DFT results

We ran DD-PBE0 on HSE06 geometries on Si on Hf's site next to interstitial O in HfO2 (Pca21) (charge -1, spin 1/2, about C1 symmetry, nucleus: Hf with 8 O at 2.12 to 2.44 Å, 2.26 Å from the atom with the most spin) (remark: this charge is never the stable one; the electron may be partly the host's own; the isotropic part lacks core polarization) and found that its A_iso(¹⁷⁷Hf) is -17.0 MHz and its ¹⁷⁷Hf dipolar HFC A_dip (A∥ = A_iso + 2A_dip) is -0.88 MHz.